Calculated properties

Q: What does MACE-MPA-0 (machine-learned potential) give for HfZrC2 (R-3m)?
A: The minimum optical phonon frequency ω_min at the Γ point (imaginary modes negative) is 151.9 1/cm.

Q: What does DFT (PBEsol) give for galena (PbS) (-1.5% biaxial strain in the (001) plane)?
A: The minimum optical phonon frequency ω_min at the Γ point (imaginary modes negative) is 67.29 1/cm.